First-principles data

Formula & System & Method & Remark & Result \\
\hline
reaction AlCl3* → AlCl2* + Cl* on Al-terminated RuAl(100) precovered with 1.9 tmm per nm² & 1.07 nm² cell, tmm: trimethylenemethane & rev-vdW-DF2 & this method missed its lab check on clean surfaces' barriers; the saddle has no imaginary mode on a rigid slab; the saddle is mainly another motion than the bond's breaking & activation barrier from the adsorbed reactant 1.06 eV; energy of the transition state relative to the gas-phase reactant -1.52 eV \\
tetragonal rutile O$_{2}$Sn & N$_{\mathrm{O}}$–Zn$_{\mathrm{Sn}}$ center, charge -2, spin 1/2, about C2v symmetry, nucleus: Sn with 6 O at 2.02 to 2.07 Å, 4.72 Å from the atom with the most spin & PBEsol on HSE06 geometries & the isotropic part lacks core polarization & isotropic ¹¹⁹Sn hyperfine coupling a 71.7 MHz; axial ¹¹⁹Sn hyperfine coupling b (A∥ = a + 2b) 0.85 MHz \\